Simulation summary

| formula | case | theory | remark | result |
|---|---|---|---|---|
| (2×1)-reconstructed Si0.5Ge0.5(100) surface with each dimer atom capped by a single hydrogen atom | reaction Si-H* + AlMe2(OiPr) → Si-AlMe(OiPr)* + CH4 (ligand exchange on a hydrogen-ended surface), 1.22 nm² supercell | r2SCAN+rVV10 | one random arrangement of the alloy | transition-state interatomic distance of the H–C bond made in the reaction 1.54 Å; transition-state interatomic distance of the Al–Si bond made in the reaction 2.68 Å; transition-state interatomic distance of the Si–H bond broken in the reaction 1.86 Å; transition-state interatomic distance of the Al–C bond broken in the reaction 2.09 Å; lower bound on the magnitude of the imaginary frequency at the transition state 1153 cm-1 |
| the reaction O2* → 2 O* on Ru(10-15) precovered with 5.9 C2H5 per nm² | 1.35 nm² cell | harmonic transition-state theory on RPBE//rev-vdW-DF2 | the layer rearranges into a lower form than its reference; the layer has a lower arrangement that the search missed; the layer rearranges into a higher form than its reference, and a lower one may exist; the search may have missed a lower arrangement of the layer | log10 k_b (s⁻¹ per site, unit coverages) at 300 °C -19.4 |